Compound, Space group, System, Method, Remark, Result
α-quartz SiO2, No. 154, "Na–Ge defect pair (Na(i)–Ge(Si)), spin state with total moment 0 μB for defect charge +1 and 1 μB for defect charge 0, metastable form of the defect at charge +1", DFT (r2SCAN), one charge is never the lowest (negative U); such energies were too low in their lab check, "vertical excitation energy from the defect level to the CBM, initial charge state 0 4.67 eV; vertical photoluminescence energy for hole capture at charge 0 1.94 eV"
monoclinic Ga2O3, -, "vacancy–Be defect pair (v(O)–Be(Ga)), Ga site: 4-fold O coordination, mean distance 1.84 Å, O site: 3-fold Ga coordination, mean distance 1.91 Å, net moment 1 μB (q = 0) and 0 μB (q = -1), metastable geometry for q = -1", hybrid DFT (HSE06), one charge is never the lowest (negative U); such energies were too low in their lab check, "vertical excitation energy from the defect level to the CBM, initial charge state -1 2.34 eV"
A-La2O3, -, "Cr replacing La, spin-polarized, total moment 0 μB at charge state +3 and 1 μB at charge state +2", hybrid DFT (HSE06), the host also self-traps holes; such energies were too low in their lab check, "vertical optical ionization energy, hole to the valence band, initial charge state +3 2.14 eV"
cubic In2O3, -, "vacancy–Ga defect pair (v(In)–Ga(In)), 6-fold O-coordinated In site (mean distance 2.19 Å) and 6-fold O-coordinated In site (mean distance 2.19 Å), total magnetic moment 3 μB for q = +2 and 2 μB for q = +1", DD-r2SCAN, the same atoms are lower as another defect; the host also self-traps holes; such values missed their lab check, "vertical optical ionization energy, hole to the valence band, initial charge state +2 2.28 eV"